First-principles data

## B4 ZnO, defect pair of a vacant zinc site and silver at the zinc position, charge 0, spin 1/2, about Cs symmetry, nucleus: Zn with 4 O at 1.94 to 2.01 Å, 2.01 Å from the atom with the most spin
PBEsol on HSE06 geometries results
remark: not a gapped ground state in this method; the isotropic part lacks core polarization
isotropic hyperfine coupling constant of ⁶⁷Zn: -12.9 MHz
axial component (A∥ − A_iso)/2 of the ⁶⁷Zn hyperfine tensor: -1.66 MHz

## InGaZnO4 [P2/m], vanadium (V, which isn't a vacancy) on Ga's site, Ga and Zn ordered in rows, charge 0, spin 1, about Cs symmetry, nucleus: Zn with 4 O at 1.98 to 2.00 Å, 3.18 Å from the atom with the most spin, mean of 2 alike
DD-PBE0 on HSE06 geometries results
remark: the isotropic part lacks core polarization
isotropic hyperfine coupling constant of ⁶⁷Zn: 4.09 MHz
axial component (A∥ − A_iso)/2 of the ⁶⁷Zn hyperfine tensor: 0.17 MHz

## wurtzite AlN [P6₃mc, no. 186], defect pair of zinc at the aluminum position and zinc at the aluminum position, charge -1, spin 1/2, about Cs symmetry, nucleus: Zn with 4 N at 1.99 to 2.04 Å, part of the defect, 2.03 Å from the atom with the most spin
PBEsol on HSE06 geometries results
remark: the isotropic part lacks core polarization
isotropic hyperfine coupling constant of ⁶⁷Zn: -15.6 MHz
axial component (A∥ − A_iso)/2 of the ⁶⁷Zn hyperfine tensor: 4.89 MHz